A germanium-on-niobium substitution in 2H-NbS2 (P63/mmc) (1 out of 8) was studied in LDA (remark: doubtful: the cells may differ in a second way, such as a distortion that only some of them made, so their differences needn't come from the stated change), where its density of states within about 0.4 eV of the Fermi level equals 0.644 states/eV per atom.

Within PBEsol, Be substituting for Si in B20 CoSi (P213) (25% Be) (remark: doubtful: the moment doesn't fit the electron count, so bands are partly filled on this k-mesh) is found to have a net spin moment of the cell of 1.759 μB and a largest spin moment on one atom of 0.482 μB.

Within HSE06, a neutral antimony-on-indium antisite defect (site 1 of 5) in Al2In5P4Sb3 (Cm) (simulation box of 42 atoms) is found to have a calculated widest gap near the Fermi level of 0.222 eV and a calculated gap between filled and empty levels of 0.222 eV.

A neutral Nb vacancy (site 1 of 2) in Nb2TiSiC4 (P3m1) (32-atom cell, from the pure elements) was studied in MACE-MPA-0 (machine-learned potential), where its formation energy equals 4.60 eV.

Nb5C2 (C2/c) was studied in PBEsol, where its calculated band gap equals 0.00 eV.

Within r2SCAN, a carbon-on-nitrogen substitution (next to 4 Sc) in AlScN2 (R3m) (1 out of 16) is found to have a net spin moment of the cell of 1 μB and a largest spin moment on one atom of 0.543 μB.

Within PET-MAD-S 1.6 (machine-learned potential), Nb substituting for Ti in Ti2In5 (P4/mbm) (1 in 8) is found to have a substitution energy of 0.20 eV.

A nitrogen-on-oxygen substitution (site 5 of 5) in Lu2Si2O7 (P21/m) (1 out of 28) was studied in MACE-MPA-0 (machine-learned potential), where its substitution energy equals 4.83 eV.

A neutral barium-site vacancy (site 2 of 2) in MoHf2Ba3O9 (P-3m1) (simulation box of 30 atoms) was studied in r2SCAN, where its density of states within about 0.4 eV of the Fermi level equals 0.215 states/eV per atom, its spin polarisation near the Fermi level equals 78.52 %, its net spin moment of the cell equals 2 μB and its largest spin moment on one atom equals 0.940 μB.

Ga6NSb3As2 (Pm) was studied in PBEsol, where its formation energy equals -0.05 eV per atom.

An aluminum-on-gallium substitution in Ti2Ga2O7 (P21/c) (1 out of 8) was studied in PBEsol (remark: doubtful: the cell isn't fully relaxed), where its substitution energy equals -2.77 eV.

Within PBEsol, Ru7Mo3Ti3 (R3m) is found to have a density of states within about 0.4 eV of the Fermi level of 1.214 states/eV per atom.

Within rVV10, a sheet of LiH2N (C2/c) (1 layer) is found to have an electron affinity of 1.78 eV.

Within r2SCAN, the (110) face of Zr5Sc4 (I4/mmm) (thickness t = 13.5 Å) is found to have a density of states within about 0.2 eV of the Fermi level of 1.416 states/eV per atom.

A fluorine-on-nitrogen substitution (next to 3 Mo and 3 V) in Mo2VTiN4 (P-6m2) (1 out of 16) was studied in PET-MAD-S 1.6 (machine-learned potential), where its substitution energy equals -0.36 eV.

Within PBEsol, the (11-20) surface of Ba2NiP (R3m) (6.1 Å film) is found to have a surface energy of 0.54 J/m².

Within r2SCAN, orthorhombic SnPd2 is found to have a density of states within about 0.4 eV of the Fermi level of 0.330 states/eV per atom.

Within LDA, the (101) surface of ZrCr2Al4 (I4/mmm) (11.8 Å film) is found to have a work function of 4.69 eV.

Within r2SCAN+SOC, a niobium-on-vanadium substitution in CoIr2V (P4/mmm) (1 out of 8) (remark: doubtful: it includes the strain energy of another functional's geometry) is found to have a substitution energy of -0.11 eV.

Within HSE06, the (100) face of GaIr2CaSi (P4/nmm) (thickness t = 6.2 Å) (remark: doubtful: it includes the strain energy of another functional's geometry) is found to have a surface energy of 1.59 J/m².

In substituting for Ge in kesterite Cu2ZnGeS4 (I-4) (1 in 4) was studied in HSE06 (remark: doubtful: it includes the strain energy of another functional's geometry), where its substitution energy equals 0.41 eV.

Within r2SCAN+rVV10, the (110) face of AuSr2Sb (Fm-3m) (thickness t = 13.7 Å) is found to have an electron affinity of 2.75 eV.

A neutral iron-on-yttrium antisite defect in Fe9Y2La (R-3m) (simulation box of 36 atoms) was studied in HSE06, where its density of states within about 0.4 eV of the Fermi level equals 0.564 states/eV per atom, its spin polarisation near the Fermi level equals -55.24 %, its net spin moment of the cell equals 64.65 μB and its largest spin moment on one atom equals 3.149 μB.

The (11-20) surface of BaSrIrGa (R3m) (4.3 Å film) was studied in r2SCAN+SOC, where its calculated band gap equals 0.00 eV.